Simulation summary

- Sc2O2ClBr (Pmm2), sheet, 3 layers: rVV10 calculated band gap 2.93 eV
- Cu$_{2}$Pd$_{3}$Sr (P6/mmm): r²SCAN calculated band gap 0.00 eV
- GeSi$_{5}$V$_{2}$W (C2): vdW-DF3-opt1 calculated band gap 0.00 eV
- CoNi$_{2}$Si$_{5}$V(100) (Imm2), film thickness 7.6 Å: HISS calculated band gap 0.00 eV
- B$_{2}$Cr$_{3}$(101) (P4/mbm), film thickness 8.9 Å: HSE calculated band gap 0.00 eV [measured: bulk B2Cr3 (phase not stated): band gap 0 eV (metallic, no gap)]
- AlGa$_{2}$P$_{3}$ (C222): DD-r2SCANH calculated band gap 2.38 eV
- Cs2SnHg2Te4 (C2/m), (010) surface, 9.4 Å film: HSE calculated band gap 1.35 eV
- AuCuInY, (110)-oriented film, thickness of about 10 Å, with substitution of the outermost Au by Ag: MGGAC calculated band gap 0.00 eV
- MoN$_{3}$Y(010) (P2$_{1}$/m), film thickness 7.3 Å: HISS calculated band gap 2.83 eV
- MgRh$_{2}$(10$\bar{1}$0) (P6$_{3}$/mmc), film thickness 8.8 Å: GGA-PBEsol calculated band gap 0.00 eV
- Ag$_{2}$Al (C2/c): GGA-PBEsol calculated band gap 0.00 eV
- CsBC2F8 (P21/m), (010) surface, 11.3 Å film: HSE calculated band gap 7.58 eV
- Fe3PdNi6 (P21/m), (001) surface, 8.2 Å film: HSE calculated band gap 0.00 eV
- SrMg2H6 (P-31m), (10-11) surface, 10.0 Å film: GGA-PBEsol calculated band gap 2.85 eV
- GeSi(100) (Fmmm), hydrogen-terminated film, 13.7 Å thick: HSEsol calculated band gap 1.08 eV [measured: Si0.5Ge0.5 (alloy, amorphous): optical gap 1.43 eV (film, hydrogenated a-Si,Ge:H, about 50 at.% Ge, magnetron sputtered, Tauc plot)]
- strontium trisulfide, (100)-oriented film, thickness ≈ 13 Å: GGA-PBEsol calculated band gap 1.30 eV
- GeSe$_{3}$Sn$_{2}$(11$\bar{2}$0) (P3m1), film thickness 4.1 Å: HSE calculated band gap 1.60 eV
- BiCd$_{4}$P$_{2}$Rb (C2/m): optPBE-vdW calculated band gap 0.00 eV
- AuBa$_{4}$Sr(110) (P2$_{1}$/m), film thickness 10.6 Å: HSE calculated band gap 0.00 eV
- Ti4C2SSe (P-6m2), (11-20) surface, 8.0 Å film: HSE calculated band gap 0.00 eV
- CoCrTi$_{2}$(110) (Fm$\bar{3}$m), film thickness 4.2 Å: vdW-DF-C09 calculated band gap 0.00 eV
- CSScY(11$\bar{2}$0) (R3m), film thickness 8.9 Å: HSE calculated band gap 0.61 eV
- Cd$_{2}$HgSTe$_{2}$ (I$\bar{4}$m2): r2SCANh calculated band gap 0.82 eV
- C$_{5}$Hf$_{4}$Ti(100) (I4/m), film thickness 7.2 Å: GGA-PBEsol calculated band gap 0.00 eV
- SbSc$_{4}$Te$_{3}$ (Pmm2): HISS calculated band gap 0.00 eV
- HfTi2Ga2 (P4/mbm), (100) surface, 10.8 Å film: HISS calculated band gap 0.00 eV
- rubidium hexafluororuthenate(V), (11$\bar{2}$0)-oriented film, thickness of about 8 Å, with substitution of the outermost F by Br: GGA-PBEsol calculated band gap 0.49 eV
- CoPt$_{3}$, (111)-oriented film, thickness of about 11 Å, with substitution of the outermost Co by Fe: HSE03 calculated band gap 0.00 eV
- CaCs$_{2}$I$_{4}$ (I4/mmm): HISS calculated band gap 5.12 eV
- KPrS$_{2}$(11$\bar{2}$0) (R$\bar{3}$m), film thickness 4.1 Å: HSEsol calculated band gap 3.91 eV
- calcium peroxide, (001)-oriented film, thickness ≈ 14 Å: HISS calculated band gap 4.91 eV
- Li3Ba2TaN4 (C2/c): HSE calculated band gap 3.43 eV